tetragonal F6NaScZn in P42nm was studied in r2SCAN, where its theoretical least direct gap equals 6.70 eV. monoclinic Be4O5Zn in P21 was studied in r2SCAN, where its theoretical band gap equals 5.6 eV. Within r2SCAN+rVV10, Cs2NiFeO4 in Cm is found to have a formation energy of -1.6 eV/atom. Within r2SCAN, monoclinic lithium orthogermanate in C2/c is found to have a formation energy of -2.1 eV/atom.